compound  case  method  remark  result
Ge vacancy with added H near the interface of pseudomorphic Si0.5Ge0.5 on Si(001)  3.5 Å deep in Si0.5Ge0.5, measured from interface 1  DFT-r2SCAN  one site in one model; the same calculation in HSE06 missed its lab check  transition level above valence band of Si0.5Ge0.5 (0/-1) 0.14 eV; transition level above valence band of Si0.5Ge0.5 (-1/-2) 0.42 eV
a Ge vacancy near the interface of SiO2 on Si0.5Ge0.5(001) strained to Si  6.4 Å into the Si0.5Ge0.5 from interface 1, at a site bonded to 2 Ge + 2 Si  DFT-r2SCAN  one site in one model; one charge is only metastable; the defect moves or rebonds away from this site; the same calculation in HSE06 missed its lab check  transition level above valence band of Si0.5Ge0.5 (-3/-4) 0.93 eV